| Compound | Symmetry | Method | Surface formation energy [J/m²] |
|---|---|---|---|
| ordered In₀.₅Ga₀.₅F₂ (010) | Cc, no. 9 | r²SCAN | 0.43 |
| Sc₂Os (111) | Fd-3m, no. 227 | r²SCAN | 1.40 |